Computed values

Compound, Symmetry, Method, Remark, Result
Bi4As2S3, P-3m1, HSE06+D3, -, calculated band gap 0.9 eV
ordered Cs0.5Rb1.5Te, P-4m2, r²SCAN, -, formation energy -1.2 eV/atom
Y2Ru3Cu, R-3m, OFR2, doubtful: it includes the strain energy of another functional's geometry, formation energy -0.3 eV/atom
MgYCuP2, P3m1, r²SCAN, -, volume 19 Å³/atom